Simulation summary

With HSE06 hybrid DFT, we obtain for the point defect Cu<sub>i</sub> in a-O<sub>0.75</sub>W<sub>0.25</sub> (remark: this method missed its lab check; a learned potential made the glass; only 3 of 6 sites gave a value) a standard deviation over sites of the vertical charge transition level above the VBM, charge +3 to +2 of 0.12 eV.